{"compound": "tetragonal Ba₂Bi₃O₂Sr₄(100)", "space_group": "I4/mmm", "system": "film thickness 7.6 Å", "method": "r²SCAN", "density of states within about 0.2 eV of the Fermi level [states/eV per atom]": 0.613}
{"compound": "Ti2CAs", "space_group": "R-3m", "system": "(11-20) surface, 7.9 Å film", "method": "r²SCAN", "density of states within about 0.2 eV of the Fermi level [states/eV per atom]": 0.361}
{"compound": "monoclinic Pd₈Pt₂Rh(001)", "space_group": "C2/m", "system": "film thickness 17.7 Å", "method": "GGA-PBEsol", "density of states within about 0.2 eV of the Fermi level [states/eV per atom]": 1.982}
{"compound": "Al₂TiV", "system": "(100)-oriented slab, ~8 Å thick ({110} of the parent tetragonal lattice), outermost Al replaced by Tl", "method": "DFT-LDA", "density of states within about 0.2 eV of the Fermi level [states/eV per atom]": 0.920}
{"compound": "Hf3Co2Cu", "space_group": "P4/mmm", "system": "(110) surface, 8.9 Å film", "method": "HSE", "density of states within about 0.2 eV of the Fermi level [states/eV per atom]": 0.525}
{"compound": "tetragonal ordered Hf₀.₈Zr₀.₂C", "space_group": "I4/mmm", "method": "HSE12s", "density of states within about 0.2 eV of the Fermi level [states/eV per atom]": 0.091}
{"compound": "cubic PtSbSe(001)", "space_group": "P2₁3", "system": "film thickness 12.7 Å", "method": "SOGGA", "density of states within about 0.2 eV of the Fermi level [states/eV per atom]": 0.284}
{"compound": "HfAsP", "space_group": "P4/nmm", "system": "(100) surface, 14.3 Å film", "method": "HISS", "density of states within about 0.2 eV of the Fermi level [states/eV per atom]": 0.243}
{"compound": "rhombohedral CoRh₄(101̄1)", "space_group": "R3̄m", "system": "film thickness 9.2 Å", "method": "r²SCAN", "density of states within about 0.2 eV of the Fermi level [states/eV per atom]": 1.327, "spin polarisation near the Fermi level [%]": -14.50, "largest spin moment on one atom [μB]": 2.211}
{"compound": "monoclinic Ba₂CaSr₆", "space_group": "C2/m", "method": "HSEsol", "density of states within about 0.2 eV of the Fermi level [states/eV per atom]": 1.092}
{"compound": "tetragonal MgNi₂Sc₃", "space_group": "P4/mmm", "method": "DFT-LDA", "density of states within about 0.2 eV of the Fermi level [states/eV per atom]": 0.758}
{"compound": "orthorhombic AsLa₂Pt(001)", "space_group": "Cmcm", "system": "film thickness 8.7 Å", "method": "WC", "density of states within about 0.2 eV of the Fermi level [states/eV per atom]": 0.657}
{"compound": "monoclinic MoNbW(001)", "space_group": "C2/m", "system": "film thickness 9.0 Å", "method": "r²SCAN", "density of states within about 0.2 eV of the Fermi level [states/eV per atom]": 0.738}
{"compound": "TaNbSn", "space_group": "I4mm", "method": "HSE", "density of states within about 0.2 eV of the Fermi level [states/eV per atom]": 0.324, "mean Fermi velocity [10⁵ m/s]": 5.874}
{"compound": "tetragonal Ru₂WZn", "space_group": "P4/mmm", "method": "HSE", "density of states within about 0.2 eV of the Fermi level [states/eV per atom]": 0.396, "mean Fermi velocity [10⁵ m/s]": 4.277}
{"compound": "Pt7Ag2", "space_group": "P-31m", "system": "(0001) surface, 13.8 Å film", "method": "WC", "density of states within about 0.2 eV of the Fermi level [states/eV per atom]": 1.243}